Calculated properties

| crystal | symmetry | functional | remark | energy of mixing from Ge3Si3N8 and Ge3Sn3N8 in the P-6 structure [meV/atom] |
|---|---|---|---|---|
| ordered Ge$_{1.5}$SnSi$_{0.5}$N$_{4}$ | Pm, No. 6 | rev-vdW-DF2 | doubtful: the cell and its end members may not have kept one structure | 56.76 |